According to transition-state theory on r²SCAN+rVV10 with PBEsol's prefactor, a lone iridium adatom at an A step on Ir(111) whose edge has ruthenium in every second site (remark: this method missed its lab check on barriers; the slab's magnetism may be an artefact; the added element's arrangement is assumed) has a jump rate per path over the step edge to the lower terrace at 25 °C of 4800 s⁻¹, a jump rate per path over the step edge to the lower terrace at 100 °C of 260000 s⁻¹, a jump rate per path over the step edge to the lower terrace at 250 °C of 2.4e+07 s⁻¹ and a jump rate per path over the step edge to the lower terrace at 400 °C of 3e+08 s⁻¹.
At the transition-state theory on RPBE with r²SCAN+rVV10's prefactor level, a single Mn atom adsorbed at the B step edge (triangular microfacet) of Cu(111) (remark: the same calculation in r2SCAN+rVV10 missed its lab check on barriers) shows a jump rate per path over the step edge to the lower terrace at 25 °C of 37000 s⁻¹, a jump rate per path over the step edge to the lower terrace at 100 °C of 1.3e+06 s⁻¹, a jump rate per path over the step edge to the lower terrace at 250 °C of 7.7e+07 s⁻¹ and a jump rate per path over the step edge to the lower terrace at 400 °C of 7.3e+08 s⁻¹.
According to transition-state theory on PBEsol, a single Rh adatom at a B step (with a triangular microfacet), with Sb in every second site of its edge, of Rh(111) (remark: the same calculation in r2SCAN+rVV10 missed its lab check on barriers; the adatom is metastable, as it's lower once it enters or rearranges the surface; the added element's arrangement is assumed) has a jump rate per path over the step edge to the lower terrace at 25 °C of 0.11 s⁻¹, a jump rate per path over the step edge to the lower terrace at 100 °C of 45 s⁻¹, a jump rate per path over the step edge to the lower terrace at 250 °C of 45000 s⁻¹ and a jump rate per path over the step edge to the lower terrace at 400 °C of 2e+06 s⁻¹.